* surface step cyclo[CH(SiI<sub>3</sub>)CHCHCHCH]* → cyclo[CH(SiI<sub>2</sub>)CHCHCHCH]* + I* on the Si-terminated C54-TiSi<sub>2</sub>(111) surface: rev-vdW-DF2 (remark: the barrier may be too low, as DFT didn't follow the whole path) transition-state I–Si bond length for the bond being broken 3.13 angstrom, modulus of the imaginary harmonic frequency of the transition structure on a rigid slab 22 1/cm, net Bader charge on the adsorbate in the activated complex -0.58 e, zero-point energy correction to the forward activation energy -0.04 eV
* the reaction SiH2I2* → SiH2I* + I* on Si-terminated PtSi(011) (axes b < a < c) precovered with 6.3 Cl per nm², 1.58 nm² cell: rev-vdW-DF2 (remark: the barrier may be too high, as the path starts above the reactants' lowest state; the layer rearranges into a higher form than its reference, and a lower one may exist) transition-state I–Si bond length for the bond being broken 2.64 angstrom, modulus of the imaginary harmonic frequency of the transition structure on a rigid slab 32 1/cm, net Bader charge on the adsorbate in the activated complex 0.35 e, zero-point energy correction to the forward activation energy -0.03 eV
* cyclo[CH(SiI<sub>3</sub>)CHCHCHCH]* → cyclo[CH(SiI<sub>2</sub>)CHCHCHCH]* + I* on Si-terminated RhSi(011) (MnP type, b < a < c): rev-vdW-DF2 (remark: the barrier may be too low, as DFT didn't follow the whole path) transition-state I–Si bond length for the bond being broken 3.46 angstrom, modulus of the imaginary harmonic frequency of the transition structure on a rigid slab 11 1/cm, net Bader charge on the adsorbate in the activated complex -1.53 e, zero-point energy correction to the forward activation energy -0.04 eV